Within PBEsol, Ba1 Fe1 H6 Sr1 [F-43m] (remark: doubtful) is found to have a hole mass (harmonic mean over directions) of 6.431 m_e.
Within PBE, Ag3 B1 O3 [R-3c] (+1.5% (0001) biaxial strain) (remark: doubtful) is found to have a hole mass (harmonic mean over directions) of 2.790 m_e.
ordered Cd0.5Zn0.5Te [R3m] ((0001) biaxial strain, ε_∥ = -3.6%, ε_⊥ = 0) was studied in PBE, where its hole mass (harmonic mean over directions) equals 0.177 m_e, its energy relative to the unstrained cell equals 26.98 meV/atom and its mean in-plane stress, positive in tension equals -3.784 GPa.
Within PBE, In2 N7 Sc5 [C2/m] is found to have a hole mass (harmonic mean over directions) of 0.493 m_e.
Within PBEsol, O3 Si1 Sn1 [Amm2] is found to have a hole mass (harmonic mean over directions) of 1.071 m_e.
Within AM05, O6 Sn1 Sr2 Zr1 [P4/mmm] (remark: doubtful) is found to have a hole mass (harmonic mean over directions) of 1.162 m_e.
cubic SrHfO3 [Pm-3m] was studied in PBEsol (remark: doubtful), where its hole mass (harmonic mean over directions) equals 1.243 m_e.
Mg1 Se1 Sn1 Te1 [P3m1] (same cell size and shape as PbMgSeTe) was studied in PBE, where its hole mass (harmonic mean over directions) equals 0.457 m_e.
ordered NaTa0.5Nb0.5O3 [R-3] was studied in mBJ (remark: doubtful), where its hole mass (harmonic mean over directions) equals 7.090 m_e.
Within PBEsol, Cd3TeO6 [P21/c] (+1% biaxial strain in the (001) plane) is found to have a hole mass (harmonic mean over directions) of 1.437 m_e, an energy relative to the unstrained cell of 1.417 meV/atom and a mean in-plane stress, positive in tension of 1.935 GPa.
ZnAl2S4 [Fd-3m] was studied in vdW-DF-cx, where its hole mass (harmonic mean over directions) equals 0.622 m_e.
Within PBEsol, ordered Na0.5Li0.5AgIn2S4 [C2] (+1.5% (001) biaxial strain) is found to have a hole mass (harmonic mean over directions) of 0.519 m_e, an energy relative to the unstrained cell of 2.329 meV/atom and a mean in-plane stress, positive in tension of 1.037 GPa.
Within PBE+D3(BJ), In8TeSSe6 [R3m] (-1% biaxial strain in the (0001) plane) is found to have a hole mass (harmonic mean over directions) of 0.168 m_e, an energy relative to the unstrained cell of 1.399 meV/atom and a mean in-plane stress, positive in tension of -0.766 GPa.
Within PBE, Sr2HfSnO6 [P4/mbm] (remark: doubtful) is found to have a hole mass (harmonic mean over directions) of 2.240 m_e.
ordered W0.25Mo0.75S2 [Cmcm] was studied in GFN1-xTB (tight binding) (remark: doubtful: it relaxed to a cell whose proportions differ from the given one's by over 8%), where its hole mass (harmonic mean over directions) equals 0.914 m_e, its shear modulus (Hill average) equals 27.81 GPa, its Young's modulus (Hill average) equals 71.49 GPa, its highest zone-centre vibration of the computed cell equals 421.7 cm⁻¹, its energy relative to the Pmm2 order equals -0.256 meV/atom and its Poisson's ratio (Hill average) equals 0.285.
Within rSCAN, SrC2-II [C2/c] (-2% uniaxial strain along [001]) (remark: doubtful) is found to have a hole mass (harmonic mean over directions) of 3.230 m_e.
A 2D sheet of ordered W0.5Mo0.5Se2 (under an in-plane biaxial strain of +1%) was studied in PBEsol, where its hole mass (harmonic mean over directions) equals 0.513 m_e, its energy relative to the unstrained cell equals 2.484 meV/atom and its mean in-plane stress, positive in tension equals 1.426 N/m.
ordered Al0.25Ga0.75P [P-43m] (+2.4% (001) biaxial strain) was studied in WC, where its hole mass (harmonic mean over directions) equals 0.227 m_e.
Hf2 In2 O7 [C2/m] was studied in PBE, where its hole mass (harmonic mean over directions) equals 2.097 m_e.
Within LDA, In4GaP5 [I-4m2] is found to have a hole mass (harmonic mean over directions) of 0.119 m_e.
Within LDA, Ce1 O1 Te1 [F-43m] is found to have a hole mass (harmonic mean over directions) of 1.187 m_e.
Within TPSS, Hf1 O4 Si1 [Imm2] (same cell size and shape as GeSiO4) (remark: doubtful) is found to have a hole mass (harmonic mean over directions) of 1.817 m_e.
Within r²SCAN+rVV10, LaBaPI2 [P-6m2] (at 6 GPa) (remark: doubtful: the gap is so narrow that the bands may be inverted) is found to have a hole mass (harmonic mean over directions) of 0.227 m_e.
Mo3WSe8 [Pmm2] (-0.75% biaxial strain in the (010) plane) was studied in GFN1-xTB (tight binding), where its hole mass (harmonic mean over directions) equals 1.034 m_e, its energy relative to the unstrained cell equals 1.179 meV/atom and its mean in-plane stress, positive in tension equals -1.277 GPa.